Computed values

Calculations on Rb2BeSe2 (Ibam) with r2SCAN+rVV10 yield a magnetization M of 0.00 μ_B/atom.
Calculations on Sb1 Ti3 (Cmme, No. 67) with DFT-r2SCAN yield a magnetization M of 0.00 μ_B/atom.
With DFT-r2SCAN, we obtain for B2 YPd an energy width of the hyperbolic regime of 0.00 eV, a chroma C* of 18, a L* colour parameter of 76, a CIE a* of 5, a b* of 17 and a smallest eigenvalue of the plasma frequency tensor of 6.53 eV.
Calculations on Mg2Ni2In (P4/mbm) with DFT-r2SCAN yield an atomic volume of 16.4 A^3/atom.
With r2SCAN+rVV10, we obtain for Ac1 La4 (R-3m, No. 166) an atomic volume of 37.7 A^3/atom.
With DFT-r2SCAN, we obtain for C1 Cs1 F2 O3 Sb1 (P2₁, No. 4) an atomic volume of 18.9 A^3/atom.
Calculations on BaAlGeF (P4/nmm) with r2SCAN+rVV10 yield a volumetric mass density of 4.88 g cm⁻³, a cohesive energy (E_coh) of 4.66 eV/atom and a density of states at the Fermi level of 0.116 per eV per atom.
Calculations on Zr2NbH2 (I4/mmm) with DFT-r2SCAN yield a ΔHf of -0.25 eV/atom.
With r2SCAN+rVV10, we obtain for monoclinic BaBiO3 (C2/m) a magnetization M of 0.00 μ_B/atom.
Calculations on Ga2GeSe2 (P3m1) with r2SCAN+rVV10 yield a theoretical Eg of 0.75 eV.
With DFT-r2SCAN, we obtain for anatase HfO₂ a volumetric mass density of 8.32 g cm⁻³, an E_hull (compound itself excluded from the hull) of 33 meV per atom and a cohesive energy (E_coh) of 7.78 eV/atom. In the lab, HfO2 (phase not stated) shows a cohesive energy of 7.815 eV per atom (heats of formation). In the lab, HfO2 (tetragonal, P42/nmc) shows a density of 10 g/cm³.
With DFT-r2SCAN, we obtain for B4 Sc1 V1 (Pmmm, No. 47) a ΔHf of -0.85 eV/atom.